Computed values

Calculations on BaAu<sub>9</sub>Bi<sub>2</sub> (R-3m) with r2SCAN yield an absorption of a small sphere in water (400 to 700 nm) of 14 μm²/μm³ and an absorption of a small sphere in water (700 to 1350 nm) of 5.1 μm²/μm³.

Calculations on ZnTeF<sub>6</sub> (R-3) with HSE06 yield a calculated least direct gap of 5.38 eV, a calculated band gap with spin-orbit coupling of 4.76 eV and a calculated least direct gap with spin-orbit coupling of 5.26 eV.